Computed values

With r²SCAN+rVV10, we obtain for C₂₄H₃₂Br₆N₄Pb (space group P1̄, No. 2) a mean Bader basin volume (N) of 11.5 Å³, a mean Bader basin volume (H) of 5.0 Å³, a mean Bader basin volume (Pb) of 24.8 Å³, a mean Bader basin volume (C) of 10.3 Å³ and a mean Bader basin volume (Br) of 39.9 Å³.

Calculations on Na2ZrSe2S (space group C2/m) with r²SCAN shifted to the HSE06 gap yield a theoretical onset above band gap of 0.39 eV, an onset of direct absorption at 10 per μm of 2.71 eV, a direct absorption at 589 nm of 0.00 per μm and an efficiency of an ideal solar cell 0.5 μm thick by direct absorption of 9.6 %.

With r²SCAN+rVV10, we obtain for TlLa3S6 (space group Cmc21) a nearest neighbours (Tl–S) of 2.49 Å and a nearest neighbours (La–S) of 2.82 Å.

Calculations on LuRuO₄ (space group P2₁/c, No. 14) with r2SCAN yield a nearest neighbours (Ru–O) of 1.88 Å and a nearest neighbours (Lu–O) of 2.16 Å.